Calculated properties

Task: estimate the r2SCAN meta-GGA result for the lanthanum copper tin germanide La₂Cu₄SnGe₃ (P4̄m2, no. 115) (remark: metallic, and in good metals electrons carry most of the heat).
Answer: K/G 2.15, longitudinal elastic wave velocity (v_l) 4.52 km s⁻¹, transverse wave speed c_T 2.42 km s⁻¹, average elastic wave velocity v_m 2.71 km s⁻¹, T_Debye 303 K and minimum lattice contribution to the thermal conductivity 0.73 W/m·K

Q: What does r2SCAN+rVV10 give for MgCr2S4 (P-3m1)?
A: The K/G is 1.48, the longitudinal elastic wave velocity (v_l) is 5.45 km s⁻¹, the transverse wave speed c_T is 3.25 km s⁻¹, the average elastic wave velocity v_m is 3.59 km s⁻¹, the T_Debye is 413 K and the minimum lattice contribution to the thermal conductivity is 0.99 W/m·K.

Task: estimate the r2SCAN meta-GGA result for Ba8MgIn2 (Immm).
Answer: volume per atom 47.0 Å³/atom

Task: estimate the r2SCAN meta-GGA result for Ca2PdZn3Ge4 (P-4m2).
Answer: mean Ca Bader volume 14.3 Å³, mean Pd Bader volume 21.3 Å³, mean Zn Bader volume 16.5 Å³ and mean Ge Bader volume 22.5 Å³